Relaxed structures from a DFT study of one impact of a neutral 25 eV Ar atom on α-quartz SiO2(0001) with 9.7 geminal silanols per nm², after 9.7 exchanges per nm² of OH for Cl; incident along the normal, on a line that passes 1.93 Å from Cl 0.7 Å above the top and 0.54 Å from O 1.4 Å below the top

They can include metastable forms, forms that only their symmetry keeps from distorting, and reference structures, such as a clean host or a free molecule. Many lattices were held, and may come from another functional. Learned potentials proposed many of the starting structures, and made any amorphous part.

A slab (14 Cl, 14 H, 70 O and 35 Si atoms), relaxed in r2SCAN with the first 49 atoms held:
133
Lattice="6.4392 11.153 0 -12.8783 0 0 0 0 24.8" pbc="T T F"
O -7.98 0.035 2
H 0.004 0.703 2.009
O 0.299 1.628 2
H -4.596 2.296 2.009
O -4.301 3.221 2
H -9.195 3.89 2.009
O -8.9 4.815 2
H -0.916 5.483 2.009
O -0.621 6.408 2
H -5.515 7.076 2.009
O -5.221 8.001 2
H 2.764 8.669 2.009
O 3.058 9.595 2
H -1.836 10.263 2.009
H -6.244 0.006 2.192
H -10.844 1.599 2.192
H -2.565 3.192 2.192
H -7.164 4.786 2.192
H 1.115 6.379 2.192
H -3.485 7.972 2.192
H 4.794 9.565 2.192
O -5.337 0.274 2.441
O -9.937 1.867 2.441
O -1.658 3.46 2.441
O -6.257 5.053 2.441
O 2.022 6.647 2.441
O -2.578 8.24 2.441
O -7.177 9.833 2.441
Si -8.772 0.968 3.098
Si -0.493 2.562 3.098
Si -5.092 4.155 3.098
Si 3.187 5.748 3.098
Si -1.413 7.341 3.098
Si -6.012 8.935 3.098
Si 2.267 10.528 3.098
O -3.202 0.513 3.697
O -7.801 2.107 3.697
O 0.478 3.7 3.697
O -4.122 5.293 3.697
O -8.721 6.887 3.697
O -0.442 8.48 3.697
O -5.042 10.073 3.697
O -0.869 1.538 4.291
O -5.468 3.131 4.291
O -10.068 4.724 4.291
O -1.789 6.317 4.291
O -6.388 7.911 4.291
O 1.891 9.504 4.291
O -2.709 11.097 4.291
Si -2.151 0.775 4.907
Si -6.738 2.335 4.898
Si 1.527 3.943 4.885
Si -3.048 5.513 4.888
Si -7.678 7.123 4.92
Si 0.621 8.724 4.899
Si -3.959 10.273 4.882
O -6.251 0.922 5.508
O -2.497 4.119 5.457
O 1.204 7.371 5.549
O -3.474 8.855 5.482
O 4.774 10.52 5.516
O -10.888 2.551 5.564
O -7.354 5.703 5.627
O 0.737 4.872 5.934
O -2.795 1.642 6.122
O -7.435 3.148 6.108
O -3.751 6.328 6.104
O 4.532 8.007 6.097
O -0.083 9.558 6.097
O -4.608 11.121 6.09
Si -11.077 1.44 6.736
Si -2.692 3.143 6.728
Si 0.804 6.296 6.683
Si -3.801 7.83 6.693
Si 4.508 9.486 6.722
Si -0.092 11.045 6.722
Si -7.578 4.603 6.802
O -0.644 6.624 7.309
O -5.276 8.083 7.315
O 3.059 9.684 7.41
O -7.949 0.113 7.454
O 0.36 1.536 7.472
O -4.087 3.501 7.46
O -9.038 4.587 7.529
O -1.431 3.388 7.721
O -9.923 1.689 7.85
O -5.403 0.116 7.859
O -6.37 4.843 7.868
O 1.906 6.241 7.886
O -2.729 8.057 7.878
O -7.237 9.712 7.855
O 1.225 3.81 8.273
Si -0.054 2.823 8.364
Si 2.494 4.813 8.428
Si -5.872 9.096 8.428
Si -5.009 4.272 8.535
Si -1.407 7.392 8.511
Si 2.298 10.545 8.54
Si -8.663 1.011 8.588
O -4.767 10.217 8.817
O -0.494 8.578 9.136
O -7.672 2.113 9.215
Cl -2.922 0.794 9.306
O -4.169 5.456 9.274
Cl -8.677 7.199 9.628
O -5.405 3.231 9.703
O -1.76 6.326 9.675
O 1.82 9.606 9.76
O -9.143 0.145 9.867
O -0.284 2.442 9.926
O -6.129 8.386 9.86
O -10.049 4.709 10.002
Si -3.995 10.418 10.232
Si -2.909 5.383 10.3
Si -6.807 2.84 10.375
O -2.367 3.863 10.425
Si 0.556 8.799 10.352
O -7.636 4.156 10.853
Si -7.303 7.994 10.88
Si -1.164 3.052 11.139
Cl 1.132 7.032 11.093
Cl -3.325 8.744 11.119
Si -9.19 4.293 11.294
Cl -11.716 0.07 11.567
Cl 4.639 9.504 11.828
Cl -0.242 9.789 11.907
Cl -6.335 1.778 12.013
Cl -9.811 2.515 12.014
Cl -3.334 5.852 12.22
Cl -0.029 4.25 12.307
Cl -6.466 6.817 12.268
Cl -1.918 1.652 12.377
Cl -9.439 5.589 12.817

A slab after an impact (1 Ar, 14 Cl, 14 H, 70 O and 35 Si atoms), relaxed in r2SCAN with the first 49 atoms held:
134
Lattice="6.4392 11.153 0 -12.8783 0 0 0 0 24.8" pbc="T T F"
O -7.98 0.035 2
H 0.004 0.703 2.009
O 0.299 1.628 2
H -4.596 2.296 2.009
O -4.301 3.221 2
H -9.195 3.89 2.009
O -8.9 4.815 2
H -0.916 5.483 2.009
O -0.621 6.408 2
H -5.515 7.076 2.009
O -5.221 8.001 2
H 2.764 8.669 2.009
O 3.058 9.595 2
H -1.836 10.263 2.009
H -6.244 0.006 2.192
H -10.844 1.599 2.192
H -2.565 3.192 2.192
H -7.164 4.786 2.192
H 1.115 6.379 2.192
H -3.485 7.972 2.192
H 4.794 9.565 2.192
O -5.337 0.274 2.441
O -9.937 1.867 2.441
O -1.658 3.46 2.441
O -6.257 5.053 2.441
O 2.022 6.647 2.441
O -2.578 8.24 2.441
O -7.177 9.833 2.441
Si -8.772 0.968 3.098
Si -0.493 2.562 3.098
Si -5.092 4.155 3.098
Si 3.187 5.748 3.098
Si -1.413 7.341 3.098
Si -6.012 8.935 3.098
Si 2.267 10.528 3.098
O -3.202 0.513 3.697
O -7.801 2.107 3.697
O 0.478 3.7 3.697
O -4.122 5.293 3.697
O -8.721 6.887 3.697
O -0.442 8.48 3.697
O -5.042 10.073 3.697
O -0.869 1.538 4.291
O -5.468 3.131 4.291
O -10.068 4.724 4.291
O -1.789 6.317 4.291
O -6.388 7.911 4.291
O 1.891 9.504 4.291
O -2.709 11.097 4.291
Si -2.15 0.773 4.907
Si -6.743 2.342 4.901
Si 1.528 3.942 4.884
Si -3.051 5.515 4.89
Si -7.679 7.123 4.92
Si 0.617 8.732 4.901
Si -3.96 10.276 4.884
O -6.256 0.933 5.518
O -2.511 4.119 5.468
O -3.483 8.856 5.486
O 4.781 10.519 5.512
O -10.879 2.554 5.566
O -7.359 5.705 5.635
O 1.186 7.374 5.55
O 0.737 4.87 5.932
O -2.796 1.638 6.121
O -7.448 3.155 6.108
O -3.759 6.332 6.101
O 4.524 8.004 6.092
O -0.088 9.57 6.097
O -4.599 11.127 6.095
Si -11.068 1.447 6.741
Si -2.703 3.137 6.735
Si 0.784 6.295 6.676
Si -3.812 7.831 6.697
Si 4.5 9.483 6.713
Si -0.095 11.054 6.731
Si -7.588 4.607 6.811
O -0.672 6.599 7.296
O -5.287 8.08 7.321
O 3.044 9.693 7.379
O -7.946 0.124 7.473
O 0.366 1.539 7.471
O -4.099 3.478 7.477
O -9.045 4.6 7.55
O -1.437 3.38 7.723
O -5.404 0.12 7.865
O -9.914 1.703 7.854
O -6.374 4.838 7.87
O 1.879 6.257 7.885
O -2.737 8.05 7.884
O -7.26 9.698 7.862
O 1.215 3.815 8.272
Si -0.058 2.82 8.364
Si 2.471 4.834 8.429
Si -5.899 9.079 8.44
Si -5.017 4.268 8.545
Si -1.413 7.376 8.505
Si 2.3 10.54 8.53
Si -8.666 1.018 8.609
O -4.813 10.214 8.839
O -0.464 8.543 9.102
Cl -2.918 0.775 9.312
O -7.671 2.1 9.271
O -4.165 5.456 9.264
O -5.426 3.262 9.741
O -1.755 6.323 9.684
Cl 4.118 7.257 9.733
O 1.834 9.583 9.741
O -9.175 0.14 9.865
O -0.285 2.432 9.925
O -6.164 8.353 9.863
O -10.114 4.777 10.013
Si -4.016 10.406 10.24
Si -2.91 5.376 10.297
Si 0.524 8.864 10.345
Si -6.836 2.892 10.414
O -2.367 3.857 10.415
O -7.692 4.215 10.824
Si -7.317 8.01 10.927
Si -1.163 3.054 11.134
Cl -3.346 8.713 11.094
Si -9.24 4.338 11.288
Cl 1.033 7.187 11.31
Cl -11.694 0.056 11.615
Cl -0.344 10.059 11.702
Cl 4.698 9.544 11.905
Cl -9.844 2.537 11.966
Cl -6.356 1.975 12.14
Cl -3.352 5.828 12.218
Cl -0.029 4.273 12.28
Cl -6.478 6.81 12.295
Cl -1.921 1.673 12.388
Cl -9.482 5.593 12.846
Ar 2.116 10.831 14.497

A slab after an impact (1 Ar, 14 Cl, 14 H, 70 O and 35 Si atoms), relaxed in r2SCAN with the first 49 atoms held:
134
Lattice="6.4392 11.153 0 -12.8783 0 0 0 0 24.8" pbc="T T F"
O -7.98 0.035 2
H 0.004 0.703 2.009
O 0.299 1.628 2
H -4.596 2.296 2.009
O -4.301 3.221 2
H -9.195 3.89 2.009
O -8.9 4.815 2
H -0.916 5.483 2.009
O -0.621 6.408 2
H -5.515 7.076 2.009
O -5.221 8.001 2
H 2.764 8.669 2.009
O 3.058 9.595 2
H -1.836 10.263 2.009
H -6.244 0.006 2.192
H -10.844 1.599 2.192
H -2.565 3.192 2.192
H -7.164 4.786 2.192
H 1.115 6.379 2.192
H -3.485 7.972 2.192
H 4.794 9.565 2.192
O -5.337 0.274 2.441
O -9.937 1.867 2.441
O -1.658 3.46 2.441
O -6.257 5.053 2.441
O 2.022 6.647 2.441
O -2.578 8.24 2.441
O -7.177 9.833 2.441
Si -8.772 0.968 3.098
Si -0.493 2.562 3.098
Si -5.092 4.155 3.098
Si 3.187 5.748 3.098
Si -1.413 7.341 3.098
Si -6.012 8.935 3.098
Si 2.267 10.528 3.098
O -3.202 0.513 3.697
O -7.801 2.107 3.697
O 0.478 3.7 3.697
O -4.122 5.293 3.697
O -8.721 6.887 3.697
O -0.442 8.48 3.697
O -5.042 10.073 3.697
O -0.869 1.538 4.291
O -5.468 3.131 4.291
O -10.068 4.724 4.291
O -1.789 6.317 4.291
O -6.388 7.911 4.291
O 1.891 9.504 4.291
O -2.709 11.097 4.291
Si -2.145 0.77 4.905
Si -6.745 2.345 4.902
Si 1.527 3.941 4.884
Si -3.052 5.515 4.89
Si -7.68 7.123 4.92
Si 0.616 8.734 4.901
Si -3.961 10.276 4.884
O -6.257 0.935 5.518
O -2.519 4.118 5.473
O -3.484 8.855 5.485
O 4.824 10.523 5.499
O -10.88 2.555 5.567
O -7.367 5.708 5.643
O 1.184 7.375 5.552
O 0.735 4.869 5.931
O -2.795 1.63 6.122
O -7.459 3.157 6.106
O -3.764 6.332 6.1
O 4.526 8.009 6.09
O -0.092 9.575 6.093
O -4.595 11.128 6.097
Si -11.068 1.448 6.743
Si -2.711 3.129 6.737
Si 0.777 6.294 6.675
Si -3.818 7.831 6.693
Si 4.516 9.493 6.697
Si -0.101 11.057 6.73
Si -7.597 4.606 6.816
O -0.684 6.591 7.289
O -5.294 8.085 7.314
O 3.049 9.74 7.318
O -7.951 0.129 7.472
O 0.366 1.534 7.474
O -4.108 3.461 7.484
O -9.049 4.599 7.567
O -1.445 3.374 7.726
O -5.414 0.122 7.87
O -9.916 1.712 7.857
O -6.378 4.828 7.872
O 1.871 6.255 7.886
O -2.751 8.043 7.889
O -7.264 9.694 7.868
O 1.204 3.814 8.271
Si -0.065 2.814 8.366
Si 2.46 4.833 8.435
Si -5.901 9.074 8.442
Si -1.423 7.368 8.5
Si 2.302 10.535 8.501
Si -8.668 1.023 8.611
Si -5.023 4.259 8.552
O -4.811 10.203 8.845
O -0.481 8.54 9.092
Cl -2.933 0.762 9.329
O -7.67 2.101 9.275
O -4.165 5.451 9.259
O -1.76 6.317 9.681
Cl 4.121 7.242 9.728
O 1.861 9.511 9.664
O -5.434 3.27 9.762
O -9.183 0.151 9.867
O -0.289 2.424 9.928
O -6.156 8.337 9.861
O 2.739 4.775 10.021
Si -4.016 10.406 10.245
Si -2.914 5.371 10.295
Si 0.538 8.857 10.309
Si -6.849 2.902 10.425
O -2.372 3.853 10.416
O -7.713 4.224 10.821
Si -7.314 7.994 10.922
Si -1.168 3.048 11.136
Cl -3.32 8.728 11.109
Si -9.259 4.345 11.295
Cl 1.007 7.194 11.321
Cl -11.701 0.051 11.615
Cl -0.275 10.125 11.63
Cl 4.708 9.537 11.894
Cl -9.858 2.544 11.981
Cl -6.392 2.015 12.176
Cl -3.356 5.83 12.213
Cl -0.035 4.263 12.286
Cl -6.482 6.798 12.298
Cl -1.931 1.668 12.388
Cl -9.495 5.607 12.849
Ar 2.242 10.342 14.458
